First-principles data

LC-ωPBE-D3(BJ)/SMD//B3LYP-D4 with no outer waters run on [MoO2F(OH)(H2O)2](aq) (distorted Oh, singlet) → [MoO2F(OH)(H2O)](aq) (TBP, singlet), water in the balanced reaction taken as liquid (remark: not checked against measurements) finished: standard Gibbs energy change at 25 °C = 5.1 kJ/mol